First-principles data

NbNi6In (space group P4/mmm) by r2SCAN meta-GGA -> ħω_p (intraband, unscreened) 2.33 eV, smallest eigenvalue of the unscreened plasma frequency tensor 2.20 eV, lowest-energy plasmon 14.42 eV, quasi-static Q$_{LSPR}$ (−ε$_1$/ε$_2$) at 633 nm 0.45, solar-weighted absorptance of an optically thick sample 34 %, luminous transmittance of a 10 nm thick film 17 %
B2 PtTi (space group Pm$\bar{3}$m) by r2SCAN meta-GGA -> ħω_p (intraband, unscreened) 6.27 eV, lowest-energy plasmon 11.23 eV, quasi-static Q$_{LSPR}$ (−ε$_1$/ε$_2$) at 633 nm 0.58, solar-weighted absorptance of an optically thick sample 37 %, luminous transmittance of a 10 nm thick film 54 %, mean interband ε″ (800–2500 nm) 35